DFT results

Crystal; Symmetry; Case; Functional; Volume [Å³ per atom]
Nb3Mo3AgAl; Pmm2; -; r²SCAN; 17
Zr5C2N3; R-3m; -1.5% biaxial strain in the (0001) plane; PET-OMAD-S (machine-learned potential); 12
AlB3N4; C2/m; -; PBE+D3(BJ); 10
MgZn2Se3; Imm2; +3% strain applied along the [001] axis; r²SCAN; 24